Simulation summary

| compound | space group | case | method | remark | result |
|---|---|---|---|---|---|
| CdHgTeSe | R3m | F substitutional on Se (F<sub>Se</sub>), growth conditions giving the lowest defect formation energy | r²SCAN+rVV10 with HSE06 band edges | - | midgap formation energy 1.14 eV |
| silver dicyanamide (AgC<sub>2</sub>N<sub>3</sub>) | Pnma | (001) face, N-terminated, with CN and AgC beneath, from the bulk band edges | HSE | - | electron affinity 2.39 eV |
| La<sub>4</sub>O<sub>4</sub>Se<sub>3</sub> | Amm2 | O and Se on each other's sites, charge: 0 | r²SCAN | ends as another defect, in which an exchanged atom lies far from the site that it was given | energy cost of swapping two nearby atoms 3.66 eV |
| Ba2CaF6 | Immm | F vacancy, site 4h at 0 0.28 0.5, in the growth that favours it most | r²SCAN with HSE06 band edges | further charges may be stable | E<sub>form</sub> at the VBM (q = +1) -6.92 eV; E<sub>form</sub> at the VBM (q = 0) 0.44 eV; E<sub>form</sub> at the VBM (q = -1) 8.72 eV |
| Nb<sub>6</sub>O | C2/m | (001) face, terminated by half a plane of O, with 2 Nb beneath | r²SCAN | - | outward relaxation of surface O atoms relative to the slab center -0.21 Å |
| Al<sub>7</sub>U<sub>4</sub>Si<sub>5</sub> | I4/mmm | (101) face, Al<sub>2</sub>Si<sub>2</sub>-terminated, with 2 Al beneath | r²SCAN | - | electron work function 4.64 eV |
| Fe<sub>2</sub>HgBr<sub>6</sub>Cl<sub>2</sub> | P-3 | - | r²SCAN+U+rVV10 | - | E<sub>exfol</sub> 10.9 meV Å⁻²; per-atom exfoliation energy 38 meV/atom; monolayer ionization potential 8.02 eV |
| Pd<sub>21</sub>Ge<sub>8</sub> | I4<sub>1</sub>/a | (100) face, terminated by half a plane of Pd, with Pd and Pd beneath | r²SCAN | - | electron work function 4.66 eV |
| GaBi<sub>25</sub>O<sub>39</sub> | P1 | interstitial Ga (Ga<sub>i</sub>) | HSE | - | transition level (+3/+1) above E<sub>v</sub> 2.16 eV; transition level (+3/+1) below E<sub>c</sub> 1.26 eV |
| beta-silicon nitride | P6<sub>3</sub>/m | B–vacancy complex (B<sub>Si</sub>–Va<sub>N</sub>) | HSE | - | pair binding energy for B<sub>Si</sub>′ + Va<sub>N</sub><sup>•••</sup> -> (B<sub>Si</sub>-Va<sub>N</sub>)<sup>••</sup> (energy cost of separating the pair) 4.06 eV; pair binding energy for B<sub>Si</sub>′ + Va<sub>N</sub><sup>•</sup> -> (B<sub>Si</sub>-Va<sub>N</sub>)<sup>×</sup> (energy cost of separating the pair) 2.85 eV |
| YMoC2 | Pnma | dilute La solute | r²SCAN | it replaces Y; with a chemical potential of -1.24 eV for the replaced atom | enthalpy of dissolution of the solute from its elemental form -0.04 eV |
| Rh<sub>5</sub>VMg<sub>2</sub>B<sub>2</sub> | P4/mbm | (100) face, B-terminated, with Rh beneath | r²SCAN | - | electron work function 5.01 eV |
| Ga<sub>4</sub>ZnAs<sub>4</sub>S | R3m | Si substitutional on Ga (Si<sub>Ga</sub>), site 3a: 0 0 0.6 | HSE | - | donor level (+1/0) above E<sub>v</sub> 1.42 eV; donor level (+1/0) below E<sub>c</sub> 0.00 eV |
| indium phosphide (InP) | - | Li diffusing interstitially, q = +1 | RPA+ on HSE06's orbitals | - | ΔE<sub>m</sub> for three-dimensional migration 0.62 eV |
| HfSiO4 | I41/amd | N migration by the vacancy mechanism, zircon-type, on O's site, paired with a vacancy of O, charge -1 | r²SCAN | At the highest saddle the closed shell isn't the lowest electronic state | migration energy along [0 1 0] 4.04 eV; energy of the highest saddle point for an impurity jump 4.04 eV; E<sub>m</sub> (3D, upper bound) 4.21 eV |
| Pb3O4 | P42/mbc | (110) surface, ending in Pb over O | r²SCAN | - | outward relaxation of surface Pb atoms relative to the slab center -0.40 Å |
| IrLu<sub>6</sub>O<sub>12</sub> | R-3 | neutral vacant O site (Va<sub>O</sub>), Wyckoff site 18f, x = 0.03, y = 0.22, z = 0.4, O-rich chemical potential | r²SCAN | - | formation energy of the unrelaxed defect 5.07 eV |
| Au<sub>2</sub>Ag | Immm | dilute V solute | r²SCAN | it replaces Ag; with a chemical potential of -0.12 eV for the replaced atom | enthalpy of dissolution of the solute from its elemental form 0.06 eV |
| AuGdBaSe<sub>3</sub> | Cmcm | (011) face, Au-terminated, with Se beneath, from the bulk band edges | r²SCAN+rVV10 | - | electron affinity 3.82 eV |
| Cr<sub>3</sub>GeN | P-42<sub>1</sub>m | Cr and Ge on each other's sites, charge: 0 | r²SCAN | - | energy cost of swapping two nearby atoms 2.98 eV |
| diamond (carbon) | - | Al–C complex (Al<sub>C</sub>–C<sub>i</sub>) | HSE | the host may rearrange around Al_C–C_i(-3) | triple acceptor level (−2/−3) above E<sub>v</sub> 4.72 eV; triple acceptor level (−2/−3) below E<sub>c</sub> 0.58 eV |
| Ag<sub>36</sub>Tl<sub>7</sub>Te<sub>22</sub> | Fm-3m | Ag and Tl on each other's sites, charge: 0 | r²SCAN+rVV10 | - | energy cost of swapping two nearby atoms 1.29 eV |
| Zn2TeSe | P3m1 | interstitial H | HSE | - | transition level (+1/−1) above E<sub>v</sub> 0.91 eV; transition level (+1/−1) below E<sub>c</sub> 0.59 eV |
| potassium hexahydroxoplumbate(IV) (K<sub>2</sub>Pb(OH)<sub>6</sub>) | R-3 | interstitial H (H<sub>i</sub>) | r²SCAN with HSE06 band edges | - | N<sub>unpaired</sub> (q = +1) 0.00; N<sub>unpaired</sub> (q = 0) 1; N<sub>unpaired</sub> (q = -1) 0.00 |